Calculated properties

Compound; System; Theory; Remark; Shortest bond from adsorbate S to surface Co [Å]; Largest change in S-C bond length on adsorption [Å]; Largest change in S-H bond length on adsorption [Å]
HexSH adsorbed on bare Co(0001); coverage 0.68 per nm², intact; r²SCAN+rVV10; at best metastable, as a reacted form is lower in r2SCAN+rVV10; 2.21; 0.018; 0.016